DFT results

## Ba4Re2O12B (Cm)
r2SCAN meta-GGA results
formation energy: -2.61 eV per atom

## CaLa3Si8 (P-4m2)
r2SCAN meta-GGA results
formation energy: -0.63 eV per atom